Computed values

MnFe₂Ni [P4mm] was studied in PBEsol (remark: doubtful), where its magnetization M equals 0.7 Bohr magnetons per atom.
Co₄SiGe [Pmn2₁] was studied in MVS, where its magnetization M equals 0.6 Bohr magnetons per atom.
A sheet of FePd2O6 [P-31m] (3 layers) was studied in rVV10, where its magnetization M equals 0.2 Bohr magnetons per atom.
A (101)-oriented surface of VWPd₄ [P4/mmm] (10.6 Å slab) was studied in r2SCAN (remark: doubtful), where its magnetization M equals 0.0 Bohr magnetons per atom.
La₃YNi₁₄ [R3m] was studied in PBEsol, where its magnetization M equals 0.1 Bohr magnetons per atom.
A (001)-oriented surface of GdScGe [I4/mmm] (15.5 Å slab) was studied in HSE06, where its magnetization M equals 2.6 Bohr magnetons per atom.
Within HSE06, a (110)-oriented surface of TaMn₂Ge [Fm3̄m] (8.3 Å slab) is found to have a magnetization M of 1.5 Bohr magnetons per atom.
A (100)-oriented surface of V₂Pd₅ [C2/c] (12.1 Å slab) was studied in HSE06, where its magnetization M equals 0.7 Bohr magnetons per atom.